First-principles data

According to r²SCAN, a Hf(Si)-O(N) pair in β-silicon nitride (charge q = +1, host site N (CN 3, d(N–Si) = 1.73 Å)) has a Bader charge of N (mean over 2 atoms 3.1 Å from the defect's centre) of -2.31 e, a Bader charge of Si (one atom 3.2 Å from the defect's centre) of 3.09 e, a Bader charge of N (mean over 2 atoms 3.3 Å from the defect's centre) of -2.31 e and a Bader charge of N (one atom 3.5 Å from the defect's centre) of -2.32 e.

According to r2SCAN molecular dynamics, the recoil ejection of Mo from the surface of clean Mo(100) surface after addition of 10.1 S/nm² (Mo kicked along the outward surface normal with 11.1 eV, bonded by 9 Mo-Mo and 4 Mo-S bonds, 1.56 Å beneath the topmost atom, 0.79 nm² supercell, T = 0 K, single trajectory) has a force pulling the Mo back (at 12.8 fs) of 5.22 eV/Å, a force pulling the Mo back (at 23.74 fs) of 4.05 eV/Å, a force pulling the Mo back (at 38.67 fs) of 1.42 eV/Å, a force pulling the Mo back (at 52.04 fs) of 1.71 eV/Å, a force pulling the Mo back (at 69.43 fs) of 1.84 eV/Å and a force pulling the Mo back (at 88.99 fs) of 1.67 eV/Å.

At the r2SCAN on PBEsol geometries level, In randomly substituted for Ta in cubic tantalum (Im-3m) (N_defects/N_sites = 3.0/100) shows a density of states at the Fermi level of 1.1 states/(eV atom).

At the LAK on r2SCAN geometries level, an O atom (bonded to 1 In and 3 Zn; 2.56 Å from the defect) at interstitial H (charge -1; as H on metal; nearest metals In at 1.8 Å, Zn at 1.8 Å, Zn at 2.8 Å, Zn at 2.9 Å and Zn at 3.0 Å) in amorphous oxide of In and Zn in the atomic ratio 1:5 (remark: such values missed their lab check; a learned potential made the glass; usually not the lowest form at this charge) shows a quadrupole coupling C_Q of ¹⁷O of 2.31 MHz.

At the r²SCAN level, Cl occupying the oxygen site in amorphous 10:1:1 In-Ga-Zn oxide (O site originally coordinated by two Ga at 1.86 and 1.87 Å and one Zn at 1.97 Å) (remark: a learned potential made the glass; not checked against measurements; one site in one model) shows a Fermi level, counted upwards from the conduction band minimum, at which the ion takes two electrons and parts into a neutral O vacancy and a distant ion (charge +1) of 1.47 eV.

According to RPBE//r2SCAN+rVV10, the reaction O-H* + SiH3(NiPr2) → O-SiH3* + HNiPr2 (first ligand exchange) on hydroxylated bixbyite In2O3(111) with 3.4 bridging OH/nm² (1.78 nm² surface cell) (remark: r2SCAN+rVV10 missed its lab check on barriers; a barrierless path may exist; a lower path may exist; the path ends above the lowest product, and the step's own rise may be far lower; the saddle may be that of another motion) has an overall barrier (largest rise from any state to a later one, desorption included) of 0.81 eV.

According to r²SCAN, an O atom (bonded to 3 In and 1 Ga; 3.67 Å from the defect) at an O vacancy (charge 0; the missing O was bonded to 1 In and 2 Ga; nearest metals In at 1.8 Å, Ga at 1.8 Å, Ga at 2.7 Å, Ga at 3.0 Å and In at 3.6 Å) in amorphous oxide of In and Ga in the atomic ratio 2:1 (remark: such values missed their lab check; a learned potential made the glass; the structure isn't a minimum in HSE06; it may ionize in a larger cell) has a quadrupole coupling C_Q of ¹⁷O of -2.50 MHz and a field-gradient asymmetry η of 0.61.

At the HSE06 on r2SCAN geometries level, a Ga atom (bonded to 4 O; 3.86 Å from the defect) at an O vacancy holding one H (charge +1; as H on metal; the missing O was bonded to 1 In, 1 Ga and 1 Zn; nearest metals Ga at 1.7 Å, In at 2.3 Å, Zn at 2.4 Å, In at 3.3 Å and Zn at 3.3 Å) in amorphous In-Ga-Zn oxide (In:Ga:Zn = 2:1:2) (remark: such values missed their lab check; a learned potential made the glass) shows a quadrupole coupling C_Q of ⁷¹Ga of 28.0 MHz.

According to r2SCAN+rVV10, a single Co adatom on Cu(111) with Ga in a quarter of its top layer (remark: not checked against measurements; the added element's arrangement is assumed) has a hopping diffusion barrier in the easiest direction of 0.200 eV.

At the harmonic transition-state theory on rev-vdW-DF2 level, the elementary step Si3H8* → SiH3SiH2SiH2* + H* on the Co/Si-terminated CoSi(100) surface precovered by 3.2 Me-amd nm⁻² (1.56 nm² cell, Me-amd: N,N'-dimethylacetamidinate) (remark: this method missed its lab check on clean surfaces' barriers; the layer rearranges into a lower form than its reference; the layer has a lower arrangement that the search missed) shows a log10 of the backward rate constant in s⁻¹ (300 °C, per site at unit coverages) of 6.0.

According to r²SCAN, one additional F atom incorporated in an amorphous Ir45Ta55 matrix (single-cell value, strongest binding site, Ta neighbor distances 2.12/2.13/2.15/2.67 Å, w/o ZPE) (remark: not checked against measurements; a learned potential made the glass) has a solution energy at the most stable site (per atom, from F2 gas) of -3.06 eV.

At the HSE06 on r2SCAN geometries level, an O atom (bonded to 3 In; 3.11 Å from the defect) at an O vacancy (charge 0; the missing O was bonded to 2 In and 1 Ga; nearest metals In at 1.3 Å, In at 1.9 Å, Ga at 2.6 Å, Zn at 3.1 Å and In at 3.9 Å) in a-InGaZnO (In:Ga:Zn = 4:1:1) (remark: such values missed their lab check; a learned potential made the glass) shows a quadrupole coupling C_Q of ¹⁷O of 4.96 MHz.

According to r2SCAN+rVV10//rev-vdW-DF2, WBr5 adsorbed on Si-terminated tetragonal WSi2(112) precovered with 5.6 Br per nm² (1.24 nm² cell) (remark: the same calculation in rev-vdW-DF2 missed its lab check on clean surfaces; the surface itself rearranges; the layer rearranges into a higher form than its reference, and a lower one may exist; the layer has a lower arrangement that the search missed; it binds differently on the clean surface) has a change in adsorption energy from the clean surface (positive if weaker) of 3.05 eV.

At the r²SCAN level, an O atom (bonded to 1 In and 4 Zn; 3.49 Å from the defect) at interstitial H (charge -1; as H on metal; nearest metals Zn at 1.6 Å, Zn at 1.7 Å, In at 3.3 Å, Zn at 3.5 Å and In at 3.6 Å) in amorphous oxide of In and Zn in the atomic ratio 1:1 (remark: not checked against measurements; a learned potential made the glass; usually not the lowest form at this charge; without the cell's charged background, about 0.2 eV higher per unit of positive charge; with the core hole its sign may differ) shows an initial-state O 1s binding-energy shift (relative to its element's mean in the defect-free film) of 0.00 eV and an initial-state O 1s binding-energy shift (relative to the same atom without the defect) of 0.21 eV.

At the harmonic transition-state theory on RPBE//rev-vdW-DF2 level, the reaction Ru(dmpd)2* → Ru(CH3C(CH)CHC(CH2)CH3)(dmpd)* + H* on Ru(0001) precovered with 1.3 dmpd per nm² (1.59 nm² cell, dmpd: 2,4-dimethylpentadienyl) (remark: may be too fast, as any rise to the separated fragments isn't counted; the reactant is unbound in this method, so this means little) shows a log10 of the forward rate constant in s⁻¹ (200 °C) of 9.3, a log10 of the forward rate constant in s⁻¹ (300 °C) of 10.1 and a log10 of the forward rate constant in s⁻¹ (400 °C) of 10.6.

At the DD-PBE0 + transition-state theory with r2SCAN prefactors level, Cl occupying the oxygen site in amorphous 1:4:1 In-Ga-Zn oxide (mean value over the sites) (remark: a learned potential made the glass; not checked against measurements; a lower hop is often missed; one hop doesn't show how mobile it is) shows a log10 of the lowest-barrier hop's rate per second (charge +1, Cl moves to another place, at 100 °C) of -11.4, a log10 of the lowest-barrier hop's rate per second (charge +1, Cl moves to another place, at 250 °C) of -4.4 and a log10 of the lowest-barrier hop's rate per second (charge +1, Cl moves to another place, at 400 °C) of -0.5.